Computed values

MoSSe (space group P63mc), biaxial ε_∥ = +2.4%, (0001) plane by PBE0 → calculated smallest direct gap 2.628 eV
KLaSn2O6 (space group P4/mmm) by LDA (remark: doubtful: it includes the strain energy of another functional's geometry) → formation energy -2.5 eV per atom
Ga7P6As (space group Imm2), +2% strain applied along the [100] axis by MACE-MPA-0 (machine-learned potential) → volume 21 Å³ per atom
Nb3VC4 (space group Pm-3m) by SevenNet-0 (machine-learned potential) → shear modulus (Hill average) 123.0 GPa, Young's modulus (Hill average) 327.1 GPa, elastic constant C11 576.6 GPa, elastic constant C12 192.6 GPa, elastic constant C44 90.53 GPa, Poisson's ratio (Hill average) 0.330